With r²SCAN, we obtain for Ba1 Cd2 H8 K2 (space group R3̄m) a CBM effective mass of 0.86 mₑ.

With r²SCAN, we obtain for Ba1 Cl2 O3 Te1 Zn1 (space group Pnma) a CBM effective mass of 3.40 mₑ.